Zr₂HfN₃ in P3̄m1, uniaxial strain ε = +2.4% along [112̄0]; r2SCAN; volume 12.0 Å³ per atom
WTa₂CN₂ in Amm2, under biaxial strain of +2.4% in the (100) plane; r2SCAN; computed band gap 0.00 eV